First-principles data

BaCaGaF7 (#13) / r2SCAN / Froehlich coupling parameter of the electron polaron: 4.70 / conduction-band polaron binding energy: 207 meV / electron effective mass including polaronic renormalisation: 1.9 mₑ / effective LO phonon energy ħω_LO: 41 meV
LuTiO3 perovskite / r2SCAN+U / vibrational free energy F_vib at T = 50 K: 62 meV atom⁻¹ / vibrational free energy F_vib at T = 100 K: 60 meV atom⁻¹ / vibrational free energy F_vib at T = 200 K: 51 meV atom⁻¹ / vibrational free energy F_vib at T = 298 K: 34 meV atom⁻¹ / vibrational free energy F_vib at T = 600 K: -56 meV atom⁻¹ / vibrational free energy F_vib at T = 1000 K: -231 meV atom⁻¹